Task: estimate the GGA-PBEsol result for the (110) surface of L21 TiMn$_{2}$Ge (6.1 Å film) (remark: doubtful).
Answer: surface formation energy 2.30 J/m²

Task: estimate the r²SCAN result for the (010) surface of Pd$_{2}$NiTe$_{4}$ (space group C2/m, #12) (10.2 Å film).
Answer: surface formation energy 0.50 J/m²

Q: What does DFT-LDA give for the (111) surface of Mg$_{8}$SiSn$_{3}$ (space group Pm-3m, #221) (11.5 Å film)?
A: The surface formation energy is 0.57 J/m².

Q: What does HISS give for the (100) surface of CaPd$_{4}$In$_{2}$ (space group I4/mcm, #140) (7.9 Å film) (remark: doubtful: it includes the strain energy of another functional's geometry)?
A: The surface formation energy is 1.17 J/m².

Task: estimate the PET-OMat-S (machine-learned potential) result for the (100) surface of ScGeTe (space group P4/nmm, #129) (9.6 Å film).
Answer: surface formation energy 0.86 J/m²

Task: estimate the GGA-PBEsol result for the (110) surface of Y4Au3Zn (space group P4/mmm) (10.1 Å film).
Answer: surface formation energy 1.13 J/m²

Task: estimate the DFT-LDA result for the (11-20) surface of Pb$_{4}$SnS$_{4}$Te (space group R3m, #160) (8.5 Å film) (remark: doubtful: it includes the strain energy of another functional's geometry).
Answer: surface formation energy 0.50 J/m²

Q: What does r²SCAN give for the (10-10) surface of TiNiGa (space group P-62m, #189) (5.8 Å film)?
A: The surface formation energy is 2.38 J/m².

Q: What does r²SCAN+rVV10 give for the (100) surface of SrCrMn2F8 (space group Cmmm) (3.5 Å film) (remark: not the ground state)?
A: The surface formation energy is 0.64 J/m².

Q: What does GGA-PBEsol give for the (110) surface of Ca$_{3}$SiO$_{4}$Br$_{2}$ (space group P-1, #2) (8.8 Å film)?
A: The surface formation energy is 0.64 J/m².

Q: What does SevenNet-l3i5 (machine-learned potential) give for the (101) surface of Rh3Ni4 (space group I4/mmm) (7.8 Å film)?
A: The surface formation energy is 2.35 J/m².

Task: estimate the HSE result for the (10-10) surface of Ca$_{2}$VIr$_{3}$ (space group P6$_{3}$/mmc, #194) (9.5 Å film) (remark: doubtful: it includes the strain energy of another functional's geometry).
Answer: surface formation energy 1.55 J/m²

Task: estimate the GGA-PBEsol result for the (010) surface of AuAsTe$_{4}$ (space group C2/m, #12) (6.3 Å film).
Answer: surface formation energy 0.34 J/m²

Q: What does PET-OMAD-S (machine-learned potential) give for the (10-11) surface of Nb$_{3}$W$_{2}$Mo$_{2}$ (space group R-3m, #166) (7.7 Å film)?
A: The surface formation energy is 3.27 J/m².

Task: estimate the HSE result for the (010) surface of IrTe$_{5}$ (space group C2/m, #12) (8.1 Å film) (remark: doubtful: it includes the strain energy of another functional's geometry).
Answer: surface formation energy 0.61 J/m²

Q: What does optPBE-vdW give for the (11-20) surface of Ni$_{2}$Ag$_{2}$In$_{5}$Bi (space group P3m1, #156) (9.0 Å film) (remark: doubtful: it includes the strain energy of another functional's geometry)?
A: The surface formation energy is 0.48 J/m².